First-principles data

r2SCAN with half a core hole run on amorphous In-Ga-Zn oxide (In:Ga:Zn = 5:1:6), O atom (neighbours Zn at 2.00 Å (which has 5 O), In at 2.11 Å (6 O), In at 2.15 Å (5 O), In at 2.28 Å (6 O)), defect-free, quenched sample 5, 1 eV broadening, energy scale calibrated to ZnO's measured peak (remark: such values missed their lab check; a learned potential made the glass) finished: photon energy at which the O K-edge absorption cross section first reaches 0.25 Mb = 531.56 eV, normalized first moment of the O K-edge XAS spectrum over 528–548 eV = 538.82 eV, energy of the 1st of 3 peaks in the oxygen K-edge X-ray absorption spectrum = 533.7 eV, photon energy of O K-edge absorption peak 2 of 3 = 539.0 eV, photon energy at the 3rd of 3 O K-edge absorption maxima = 540.6 eV
HSE06 on r2SCAN geometries run on amorphous In-Ga-Zn oxide (In:Ga:Zn = 2:1:1), In atom (bonded to 6 O; to 7 O without the defect; 2.37 Å from the defect) at an O vacancy with one H 3.4 Å away (charge -1; as H on metal; the missing O was bonded to 3 In and 1 Zn; the metals nearest to the vacant site are Ga at 1.6 Å, In at 1.7 Å, In at 2.4 Å, Zn at 3.0 Å and In at 3.6 Å) (remark: such values missed their lab check, which had only other elements; a learned potential made the glass; metals trap two of the electrons, and in HSE06 such forms are almost never as stable as charge +1) finished: indium-115 quadrupolar coupling C_Q = 185 MHz
transition-state theory on HSE06-D3(BJ)//r2SCAN+rVV10 with a CCSD(T) cluster correction run on α-quartz SiO2(10-10) with 7.6 × 10¹⁴ vicinal silanols cm⁻², etch step (*O)2SiF2 + Cl2(g) → (*O)SiClF2 + *OCl (Cl2 breaking the Si-O back bond; once the site has reacted with 1 HF), 1.31 nm² surface cell (remark: r2SCAN+rVV10 missed its lab check on barriers; a lower path may exist) finished: log10 of the rate of passage through the TS in s⁻¹ per free site from the gas-phase reactant at 1 Torr and 25 °C = -56.0, log10 of the rate of passage through the TS in s⁻¹ per free site from the gas-phase reactant at 1 Torr and 250 °C = -31.1, log10 of the rate of passage through the TS in s⁻¹ per free site from the gas-phase reactant at 1 Torr and 600 °C = -17.6, common logarithm of the rate coefficient in s⁻¹ for crossing the barrier from the adsorbed state at 25 °C = -50.9, common logarithm of the rate coefficient in s⁻¹ for crossing the barrier from the adsorbed state at 250 °C = -24.0, common logarithm of the rate coefficient in s⁻¹ for crossing the barrier from the adsorbed state at 600 °C = -9.7
HSE06 run on V_Si near the interface of HfO2-capped SiO2 on Si(001), site coordinated to 4 Si in the Si layer, 1.7 Å below its upper (001) interface with SiO2 (interface 1) (remark: one site in one model; a nearby site is lower; a lower state of another sort isn't counted; the defect moves or rebonds away from this site; includes a wider rearrangement of the stack; this method missed its lab check) finished: Et − Ev (+1/0), Si = 0.39 eV, trap depth below the Si conduction band, +1/0 transition = 0.74 eV, (+1/0) charge transition level above the VBM of amorphous SiO2 = 4.35 eV, trap depth below the conduction band of amorphous SiO2, +1/0 transition = 3.12 eV, (+1/0) charge transition level above the VBM of amorphous HfO2 = 3.59 eV, trap depth below the conduction band of amorphous HfO2, +1/0 transition = 1.96 eV